First-principles data

- α-quartz SiO2 in P3221, no. 154, substitutional P on the Si site (P_Si), charge 0, spin 1/2, about C2 symmetry, nucleus: O with 2 Si at 1.61 to 1.62 Å, 4.09 Å from the atom with the most spin, mean of 2 alike: HSE06 hybrid DFT (remark: this charge is never the stable one) spin-up minus spin-down p occupation in the atom's PAW sphere 0.007 electrons
- gaseous TaS2⁻, singlet, anion of: tantalum disulfide: PBE0-D3(BJ)//ωB97X-D3(BJ) relative electronic energy of the triplet (singlet = 0) 0.14 eV
- unsupported (100) nanosheet comprising 6 cationic layers of m-Hf0.5Zr0.5O2 (P21/c), alternate-plane Hf/Zr ordering, 2×1 lateral supercell, bare surfaces: LDA on r²SCAN+rVV10 geometries (remark: not checked against measurements) surface energy σ (mean of both faces) 1.92 J/m2, E_rel (reference: bulk monoclinic P21/c) 547.3 meV per cation, unsigned vacuum potential jump ΔV_vac between opposite faces 0.00 eV
- electron-induced dipolar dissociation of gaseous AsOCl3 into Cl⁻ and AsOCl2⁺: r²SCAN-D4//ωB97X-D3(BJ) (remark: not checked against measurements) thermodynamic threshold (T = 0 K) 8.84 eV
- clean (111) surface of copper, reaction HfCp(NMe2)3 → C11H22HfN3* + H* (by C-H scission; HfCp(NMe2)3 = (cyclopentadienyl)tris(dimethylamido)hafnium) at a full inhibitor layer of acetylacetone (enol) (bound by Hacac → C5H7O2* + ½ H2; 2.7 per nm²), 1.48 nm² surface unit cell: optB88-vdW//r²SCAN+rVV10 (remark: not checked against measurements; the inhibitors move aside, over an unknown barrier) transition-state energy referenced to the reactants at infinite separation 0.44 eV, energy barrier with respect to the adsorbed state 1.46 eV, shift of the transition-state energy by the inhibitor, inhibited less uninhibited surface, each at its best site 0.98 eV
- gaseous SiF3I, name: trifluoroiodosilane: CCSD(T)//ωB97X-D3(BJ) (remark: not checked against measurements) adiabatic electron affinity Eea 0.64 eV, vertical detachment energy (VDE) of the anion 2.54 eV
- bare NiAl (110) substrate, intact adsorbed acetic acid, adsorbate coverage of 1.08 per nm²: r²SCAN on r²SCAN+rVV10 geometries (remark: at best metastable, as a reacted form is lower) adsorbate-modified work function 3.61 eV
- adsorbed SiHF3 on Rh(111): rev-vdW-DF2 (remark: this method missed its lab check; some starts fell apart, so it may be short-lived) adsorption energy E_ads (negative = bound) -0.21 eV, reaction energy to form it from the gases HF, SiH4 and H2 -4.13 eV
- N2H4 adsorbed on the clean anatase TiO2(101) surface, intact molecule, surface coverage 0.86 nm^-2: r²SCAN+rVV10 shortest interfacial N-Ti bond, adsorbate N to substrate Ti 2.22 Å, shortest hydrogen bond donated by the adsorbate's N-H group, H···O distance 2.12 Å, largest change in nitrogen-nitrogen bond length on adsorption 0.024 Å, largest adsorption-induced change in N-H bond length 0.009 Å
- aqueous conversion of [ZnCl(OH)(H2O)2] (tetrahedral, singlet) to [ZnCl(OH)(H2O)4] (octahedral, singlet), balanced with H2O(l): ωB97M-V/SMD//B3LYP-D4 with 12 explicit outer waters and a learned potential's vibrations (remark: not checked against measurements; unsure by about 10 kJ/mol) standard ΔG at 25 °C 6.0 kJ/mol
- wurtzite Al0.83Sc0.17N with 2.08% Y on the cation sublattice, fully relaxed, single Al39Sc8YN48 SQS: DFT-LDA (remark: the same calculation in HSE06 missed its lab check) calculated band gap (counting any defect levels) 3.71 eV
- gaseous CoI, name: cobalt monoiodide: ωB97M-V without VV10//ωB97X-D3(BJ) dipole moment μ 4.92 D
- gas-phase ion-pair formation e⁻ + EtPO3H2 → CH3CH2P(O)OH⁺ + OH⁻ + e⁻, parent molecule: ethylphosphonic acid: B2GP-PLYP-D3(BJ)//ωB97X-D3(BJ) (remark: not checked against measurements) thermodynamic threshold (T = 0 K) 10.63 eV
- amorphous Si2N2O with 1.7 NH2, 3.4 OH and 3.4 NH per nm², reaction O-H* + HfCp(NMe2)3 → O-Hf(NMe2)3* + CpH (HfCp(NMe2)3 = (cyclopentadienyl)tris(dimethylamido)hafnium), 1.18 nm² cell: r²SCAN+rVV10 (remark: not checked against measurements; its edge-sharing tetrahedra may be unusually reactive; one patch of a glass that a learned potential made; the gaseous product is hardly bound there; the slab has a lower form) E(adsorbed products) − E(separated reactants) -0.52 eV
- fourth transition state in the aqueous cleavage of the Si-O bond of SiF3-OSO2OH (a cluster model of SiO2 in sulfuric acid) by acid hydrolysis with H3O⁺, 3 further explicit waters, etchant at 1 mol/L, associative path; at this point: Si-O breaks: ωB97M-V/SMD//B3LYP-D4 Wiberg bond index of the Si–O bond to the leaving group 0.26, IAO charge on the central Si atom 2.07 e, IAO charge on the leaving O -0.94 e
- 2H-AlN, H interstitial defect (H_i), charge state -1, free-carrier scattering neglected, defect concentration 1 × 10²⁰ cm⁻³, directionally averaged: HSE06 (partly with r²SCAN force constants) + T-matrix and Boltzmann transport (remark: the same calculation in r2SCAN missed its lab check on dopants that give free carriers; the defect's scattering is probably a little low) κ_lat at room temperature with defect-induced IFC changes alone (defect mass set to zero) 263 W/mK
- wurtzite Ga0.75Sc0.25N with compensating vacancies on 4.17% of the cation sites and compensating vacancies on 4.17% of the N sites, stress-free, one quasi-random Ga34Sc12N46 cell, single domain: HSE06 hybrid DFT (remark: not checked against measurements) e33 0.79 C/m², e31 -0.83 C/m², e15 -0.46 C/m², clamped-film piezoelectric coefficient e31,f -1.10 C/m²
- clean C54 TiSi2(001) surface, S atom (bonded to H and C, and to Ti of the surface) of intact adsorbed BuSH, adsorbate coverage of 0.64 per nm²: PBEsol ΔSCF on r²SCAN+rVV10 geometries (remark: its lab check passed, but had no case like this; the thin slab distorts; the surface is metastable, as it has a lower form) S 2p3/2 core-level binding energy relative to EF (calibrated against one experimental peak) 163.90 eV
- amorphous InGaZnO4 (cooled at 3 K/ps), O atom (bonded to 2 In and 2 Zn at 1.98 to 2.29 Å), defect-free, quenched sample 8: LAK on r²SCAN geometries (remark: such values missed their lab check; a learned potential made the glass) nuclear quadrupole coupling constant C_Q of ¹⁷O 1.47 MHz
- gaseous WF5(OSiMe3)⁻, doublet, anion of: pentafluoro(trimethylsiloxo)tungsten: ωB97X-D3(BJ) highest fluorine atomic spin population (Hirshfeld) 0.06, Hirshfeld spin population on the trimethylsiloxo ligand 0.00
- NbOI2 monolayer (NbOI2 structure type), at -2% strain along the metal-oxygen chain axis with the other axis held, relaxed from a polar start: DFT-LDA (remark: not checked against measurements; it has no polar well) calculated band gap 0.52 eV
- Hg2K in Imma, no. 74, r2SCAN-relaxed structure, a < b < c: HSE06 + Boltzmann transport with a constant mean free path (remark: not checked against measurements) transverse orbital magnetoresistance Δρ/ρ at Bλ = 100 T nm (averaged over three axes) 1.9 %, transverse orbital magnetoresistance Δρ/ρ at Bλ = 1000 T nm (averaged over three axes) 45 %, relative resistivity change from orbital motion in a longitudinal magnetic field, averaged over three axes at Bℓ = 100 T nm 1.5 %, relative resistivity change from orbital motion in a longitudinal magnetic field, averaged over three axes at Bℓ = 1000 T nm 26 %
- heavily beryllium-doped InAs (F-43m, 1.1×10²¹ dopant atoms/cm³ on 6.25% of the indium sites), periodic dopant array, charge state q = 0, cell fixed to the undoped r2SCAN+rVV10 lattice, no SOC: HSE06 on r²SCAN geometries (remark: not checked against measurements) band velocity at EF normalised to the undoped value after correction for band folding by the dopant array 0.97, Bloch character of the unfolded band at the Fermi energy 96 %, Be contribution to the band at the Fermi level 0.9 %, band weight on replaced host atom (undoped, at FS) 1.7 %
- La-substituted wurtzite ZnO (cation-site fraction 12.5%) with compensating cation vacancies (cation-site fraction 6.25%), zero stress, single Zn39La6O48 SQS, monodomain state: HSE06 hybrid DFT (remark: not checked against measurements) e33 1.13 C/m², e31 -0.48 C/m², e15 -0.46 C/m², clamped-film piezoelectric coefficient e31,f -1.05 C/m²